Simulation summary

- bare Ir(111), surface Ir atom (bonded to 9 Ir, and to O of the adsorbate; level with the adsorbate-free surface's top heavy atom) beside intact adsorbed H2O2, coverage 0.98 per nm²: r2SCAN ΔSCF on r2SCAN+rVV10 geometries (remark: at best metastable, as a reacted form is lower) core-level Ir 4f7/2 binding energy (from the Fermi level, calibrated to one measured line) 60.66 eV, core-level Ir 4f7/2 binding-energy shift (relative to the substrate's own line) -0.15 eV, initial-state part of the Ir 4f7/2 shift (relative to the substrate's own line) -0.17 eV, final-state (screening) part of the Ir 4f7/2 shift (relative to the substrate's own line) 0.02 eV